1. Al$_{16}$Ru$_{7}$Sc$_{6}$ (110) (Fm$\bar{3}$m), a half-occupied layer of Al termination above Sc$_{2}$Ru$_{3}$Al$_{8}$: DFT (r2SCAN) work function 4.31 eV
2. SrV6O11 (P63/mmc), (10-10) surface, ending in VO4 (out of SrVO4) over 4 V: DFT (r2SCAN) work function 3.81 eV
3. As$_{2}$YbZn$_{2}$ (10$\bar{1}$0) (P$\bar{3}$m1), a half-occupied layer of Yb termination above ZnAs: DFT (r2SCAN) work function 2.26 eV
4. Ba5Al5Si (P-6m2), (10-11) surface, ending in half a plane of Ba over Al (out of BaAl) and Al: DFT (r2SCAN) work function 2.14 eV
5. Ca$_{2}$LaRh (010) (Cmcm), La termination above 2 Ca: DFT (r2SCAN) work function 2.89 eV
6. Cr$_{3}$NPt (101) (P$\bar{4}$m2), 1.5 Cr (out of 2 Cr) termination above CrPtN: DFT (r2SCAN) work function 3.83 eV
7. Au$_{2}$Si$_{2}$Y (101) (I4/mmm), Au termination above Si: DFT (r2SCAN) work function 4.80 eV
8. AlBaMgZn$_{2}$ (101) (I$\bar{4}$m2), a half-occupied layer of Ba termination above Mg: DFT (r2SCAN) work function 2.39 eV
9. InOPr$_{3}$ (111) (Pm$\bar{3}$m), a half-occupied layer of O termination above Pr$_{3}$In: DFT (r2SCAN) work function 3.40 eV
10. CNbTa (01$\bar{1}$1) (P3m1), Ta termination above C: DFT (r2SCAN) work function 4.45 eV
11. EuHg (111) (Pm$\bar{3}$m), Eu termination above Hg: DFT (r2SCAN) work function 2.41 eV
12. Sr2Pt2In (C2/c), (001) surface, ending in half a plane of In over Sr: DFT (r2SCAN) work function 2.85 eV
13. Al$_{8}$C$_{7}$Zr (10$\bar{1}$1) (R$\bar{3}$m), Zr termination above Al: DFT (r2SCAN) work function 3.92 eV
14. InLaPt$_{2}$ (10$\bar{1}$3) (P6$_{3}$/mmc), In termination above LaPt$_{2}$: DFT (r2SCAN) work function 3.57 eV
15. Al$_{8}$ErMn$_{4}$ (101) (I4/mmm), ErMn$_{2}$Al$_{2}$ termination above Al: DFT (r2SCAN) work function 3.89 eV
16. α-B$_{2}$Mo (0001), a half-occupied layer of Mo termination above 2 B: DFT (r2SCAN) work function 3.68 eV
17. Ag3FeF8 (P1), (010) surface, ending in 2 F over 2 Ag: DFT (r2SCAN) work function 6.72 eV
18. Al$_{5}$AuBaPt (001) (Imm2), a half-occupied layer of BaAl termination above 2 Al and Au: DFT (r2SCAN) work function 3.14 eV
19. B$_{4}$C$_{3}$Ni$_{4}$Y$_{3}$ (103) (I4/mmm), a half-occupied layer of Y termination above Y and Ni: DFT (r2SCAN) work function 2.68 eV
20. B$_{2}$Co$_{5}$Ta$_{3}$ (001) (P4/mbm), 5 Co termination above Ta$_{3}$B$_{2}$: DFT (r2SCAN) work function 4.66 eV
21. LiYCu2P2 (P-3m1), (10-10) surface, ending in half a plane of LiY over CuP: DFT (r2SCAN) work function 1.99 eV
22. A15 V3Sb (Pm-3n), (211) surface, ending in V over VSb: DFT (r2SCAN) work function 4.04 eV
23. C$_{4}$ScTa$_{4}$ (310) (I4/m), Ta termination above ScTa$_{2}$C$_{4}$: DFT (r2SCAN) work function 3.61 eV
24. Cu$_{2}$Ga$_{4}$Sr$_{3}$ (001) (C2/m), Ga termination above Sr: DFT (r2SCAN) work function 3.34 eV